DFT results

Heusler TaRu2Al [#225], under 10 GPa by DFT-PBE -> lowest zone-center optical phonon frequency (negative if imaginary) 184.8 cm⁻¹
Be2RuPt [#123] by CHGNet 0.3.0 (machine-learned potential) -> lowest zone-center optical phonon frequency (negative if imaginary) 58.02 cm⁻¹
HfCo3C2 [#191] by DFT-PBE -> lowest zone-center optical phonon frequency (negative if imaginary) 94.75 cm⁻¹
W [P63/mmc] by DFT-PBE -> lowest zone-center optical phonon frequency (negative if imaginary) 32.45 cm⁻¹
Ti3SnS8 [#115] by PET-OMat-S (machine-learned potential) -> lowest zone-center optical phonon frequency (negative if imaginary) -103.9 cm⁻¹
ordered Mg0.5Zn0.5H2O2 [#10] by MACE-MPA-0+D3(BJ) (machine-learned potential) -> lowest zone-center optical phonon frequency (negative if imaginary) 83.34 cm⁻¹
zinc-blende aluminum arsenide, (001) in-plane biaxial strain of -2% by DFT-r2SCAN -> lowest zone-center optical phonon frequency (negative if imaginary) 365.4 cm⁻¹
FeTeS [#31], applied [001]–[100] shear of +4.5% by DFT-PBE -> lowest zone-center optical phonon frequency (negative if imaginary) 122.0 cm⁻¹
wurtzite indium antimonide, applied [0001]–[11-20] shear of +1.5% by DFT-r2SCAN -> lowest zone-center optical phonon frequency (negative if imaginary) 31.63 cm⁻¹
CsGeClI2 [P4/mmm] by DFT-PBEsol -> lowest zone-center optical phonon frequency (negative if imaginary) -133.0 cm⁻¹
CdFeO2 [#123] by PET-OMat-S (machine-learned potential) -> lowest zone-center optical phonon frequency (negative if imaginary) 111.0 cm⁻¹
GaAl2B3N6 [#156], applied [11-20]–[1-100] shear of +3% by DFT-PBEsol -> lowest zone-center optical phonon frequency (negative if imaginary) 102.6 cm⁻¹, mean high-frequency relative permittivity 5.098, zero-frequency electronic refractive index (directional average) 2.258
ordered Sn0.5Ge0.5Se, two-dimensional (2D) nanosheet by DFT (LDA) -> lowest zone-center optical phonon frequency (negative if imaginary) 62.98 cm⁻¹
PbSrTi2O6 [#99] by MACE-MPA-0 (machine-learned potential) -> lowest zone-center optical phonon frequency (negative if imaginary) -78.42 cm⁻¹
TaAlN2 [#164] by SevenNet-l3i5 (machine-learned potential) -> lowest zone-center optical phonon frequency (negative if imaginary) 117.0 cm⁻¹
hcp ruthenium [#194], (11-20) plane strained biaxially by -3.6%, remaining dimensions unchanged by MACE-MPA-0 (machine-learned potential) -> lowest zone-center optical phonon frequency (negative if imaginary) 214.5 cm⁻¹
HfNbO4 [#115] by PET-OMat-S (machine-learned potential) -> lowest zone-center optical phonon frequency (negative if imaginary) 107.9 cm⁻¹
niobium phosphide [#109], under 7.5 GPa by LAK -> lowest zone-center optical phonon frequency (negative if imaginary) 188.2 cm⁻¹
TiMo2Si2C5 [#160] by SevenNet-0 (machine-learned potential) -> lowest zone-center optical phonon frequency (negative if imaginary) 42.46 cm⁻¹
YAl3Ga2N6 [P3m1], -2.4% biaxial strain in the (0001) plane by PET-OMat-S (machine-learned potential) -> lowest zone-center optical phonon frequency (negative if imaginary) 82.30 cm⁻¹
PdCoOSe [#160] by DFT-PBEsol -> lowest zone-center optical phonon frequency (negative if imaginary) 99.17 cm⁻¹
ordered Ge1.5Si1.5N4 [#174], (0001) in-plane biaxial strain of -2% by PET-OMAD-S (machine-learned potential) -> lowest zone-center optical phonon frequency (negative if imaginary) 81.47 cm⁻¹
PbSnSSe [#123], uniaxially strained by +2% along [110], zero transverse strain by DFT (LDA) -> lowest zone-center optical phonon frequency (negative if imaginary) -98.39 cm⁻¹
CoNiSi4 [#123], -1% uniaxial deformation along [001] by PET-OMat-S (machine-learned potential) -> lowest zone-center optical phonon frequency (negative if imaginary) 161.2 cm⁻¹
FeCoNi2 [#47] by EAM (force field) -> lowest zone-center optical phonon frequency (negative if imaginary) 105.5 cm⁻¹
GaInSb2 [P3m1] by SevenNet-0 (machine-learned potential) -> lowest zone-center optical phonon frequency (negative if imaginary) 41.34 cm⁻¹
GeInSbSe4 [#119] by PET-OMat-S (machine-learned potential) -> lowest zone-center optical phonon frequency (negative if imaginary) -151.6 cm⁻¹
PbSnO2 [P4mm], +1% uniaxial strain along [001] by PBE+D3(BJ) -> lowest zone-center optical phonon frequency (negative if imaginary) 96.77 cm⁻¹
anti-NiAs-type niobium nitride, (0001) in-plane biaxial strain of +1.6% by MACE-MPA-0 (machine-learned potential) -> lowest zone-center optical phonon frequency (negative if imaginary) 184.3 cm⁻¹
ordered CsPbI1.5Br1.5 [#25] by SevenNet-l3i5 (machine-learned potential) -> lowest zone-center optical phonon frequency (negative if imaginary) -36.63 cm⁻¹
tungsten diselenide, two-dimensional (2D) nanosheet by DFT-PBE -> lowest zone-center optical phonon frequency (negative if imaginary) 148.7 cm⁻¹
Al2Cu [#164], +1% uniaxial deformation along [1-100] by revPBE -> lowest zone-center optical phonon frequency (negative if imaginary) 152.8 cm⁻¹